First-principles data

At the r2SCAN with HSE06 band edges level, a vacant Ga site (Va_Ga) in ordered inverse spinel MgGa2O4 [P4_122] (on the 4b lattice site at 0.5, 0.24, 0) shows a (2−/3−) level relative to the valence band maximum of 3.24 eV and a (2−/3−) level's depth below the conduction band minimum of 1.52 eV. According to r2SCAN+rVV10, the (110) surface plane of orthorhombic La3BiSe6 [Cmc2_1] (top layer Se, then La) has an energy of filled surface states above the top of the valence band of 0.20 eV and a direction-averaged surface stress (tensile positive) of 0.2 N/m. At the r2SCAN+rVV10 with HSE06 band edges level, Ni substituting for In (Ni_In) in orthorhombic KInBr4 [Pnna] (remark: further charges may be stable) shows a (0/1−) level relative to the valence band maximum of 2.17 eV and a (0/1−) level's depth below the conduction band minimum of 1.93 eV. At the r2SCAN with HSE06 band edges level, O substituting for As (O_As) in chalcopyrite BeGeAs2 (defect formation energy minimized over growth conditions) shows a formation energy (charge +1, Fermi level at VBM) of 4.07 eV, a formation energy (charge 0, Fermi level at VBM) of 3.92 eV, a formation energy (charge -1, Fermi level at VBM) of 4.49 eV, a formation energy (charge -2, Fermi level at VBM) of 5.42 eV and a formation energy (charge -3, Fermi level at VBM) of 6.73 eV. According to DFT-r2SCAN, the (001) surface plane of tetragonal SrCa15 [P4/mmm] (top layer 2 Ca, then 2 Ca, 2 Ca, 2 Ca, 2 Ca, 2 Ca and 2 Ca) has a work function Φ of 2.79 eV. At the r2SCAN with HSE06 band edges level, a vacant Li site (Va_Li) in monoclinic Li5TaO5 [C2/m] (Wyckoff site 2a, (x, y, z) = (0, 0, 0), atomic chemical potentials minimizing the defect formation energy) shows a formation energy (charge +2, Fermi level at VBM) of 1.04 eV, a formation energy (charge 0, Fermi level at VBM) of 1.65 eV and a formation energy (charge -1, Fermi level at VBM) of 3.09 eV. At the r2SCAN with HSE06 band edges level, F substituting for S (F_S) in orthorhombic YMgInS4 [Imma] (8i site at (0.24, 0.25, 0.01), under the growth conditions most favorable for the defect) shows a formation energy (charge +1, Fermi level at VBM) of -0.70 eV, a formation energy (charge 0, Fermi level at VBM) of 1.00 eV and a formation energy (charge -1, Fermi level at VBM) of 3.21 eV. At the DFT-HSE06 level, CaAl6(SO4)4(OH)12 [R-3m] shows a calculated energy band gap of an isolated layer of 7.48 eV. At the DFT-r2SCAN level, the (100) surface plane of tetragonal Zr3ZnIn2 [P4/mmm] (top layer a half layer of ZnIn2, then 3 Zr) shows an outward displacement of the outermost Zn atoms relative to the slab centre of -0.05 Å and an outward displacement of the outermost In atoms relative to the slab centre of -0.08 Å. At the r2SCAN+rVV10 with HSE06 band edges level, a K self-interstitial (K_i) in rhombohedral KTbS2 [R-3m] (remark: 4f levels left out) shows a (1+/0) level relative to the valence band maximum of 3.13 eV and a (1+/0) level's depth below the conduction band minimum of 0.06 eV. According to r2SCAN on a learned potential's paths, Ca vacancy migration in tetragonal CaCuO2 [P4/mmm] (ion charge: 2, path: the easiest) has an Em of 1.47 eV. At the r2SCAN+rVV10 with HSE06 band edges level, a vacant Ba site (Va_Ba) in B1 BaS (defect formation energy minimized over growth conditions) (remark: further charges may be stable) shows a formation energy (charge +4, Fermi level at VBM) of 1.15 eV, a formation energy (charge +3, Fermi level at VBM) of 1.38 eV, a formation energy (charge +2, Fermi level at VBM) of 1.45 eV, a formation energy (charge +1, Fermi level at VBM) of 2.51 eV, a formation energy (charge 0, Fermi level at VBM) of 3.38 eV and a formation energy (charge -1, Fermi level at VBM) of 3.88 eV. According to DFT-r2SCAN, the (11-20) surface plane of rhombohedral SmCuO2 [R-3m] (top layer SmCuO2, then SmCuO2) has an outward displacement of the outermost Sm atoms relative to the slab centre of -0.18 Å, an outward displacement of the outermost Cu atoms relative to the slab centre of -0.18 Å and an outward displacement of the outermost O atoms relative to the slab centre of -0.13 Å. At the DFT-HSE06 level, Pt substituting for Zr (Pt_Zr) in orthorhombic ZrO2 [Pca2_1] shows an emission bandwidth at 300 K for hole capture by a center of charge -1 of 0.76 eV. At the r2SCAN+rVV10 level, the (001) surface plane of tetragonal ZnGaAlTe4 [I-4] (top layer a half layer of Ga, then 2 Te, from the bulk band edges) shows an IP of 5.23 eV. At the r2SCAN with HSE06 band edges level, Sr vacancy in Ba6SrZr(BO3)6 [R-3] shows an E_ZPL (electron capture, initial charge -1) of 4.11 eV, a relaxation energy E_rel (electron capture, initial charge -1) of 1.19 eV, a ⟨ħω⟩ (e⁻ capture, initial q = -1) of 83 meV, a Huang–Rhys factor (lower bound) for electron capture in the -1 charge state of 14.3, a configuration-coordinate crossing-point barrier for electron capture by the -1 charge state of 1.80 eV and a peak emission energy Eem for electron capture at charge -1 (if radiative) of 2.92 eV.